We ran LDA on r2SCAN+rVV10 geometries on a free-standing Hf0.5Zr0.5O2 slab (parent phase: monoclinic P21/c, orientation: (-111), cation layers: 6) (Hf and Zr in alternate planes, 2×1 cell, bare, doped with 2 Y for Hf and 1 O vacancy per 88 Å² cell, dopants in the middle layers) (remark: not checked against measurements) and found that its solution energy (taking up bixbyite Y2O3 and giving off monoclinic HfO2) is 0.687 eV per Y and its magnitude of the change on doping in the vacuum-level step is 0.16 eV.